Formula	Symmetry	Method	Atomic volume [Å³ per atom]
rhombohedral BiSb3Se3Te3	R3m	PBE+D3(BJ)	29
tetragonal BaNbMnAs2	I-4m2	PBEsol	22
Ga4SbP3	P-43m	GFN1-xTB (tight binding)	24
rhombohedral GePbCSn	R3m	PET-OMAD-S (machine-learned potential)	22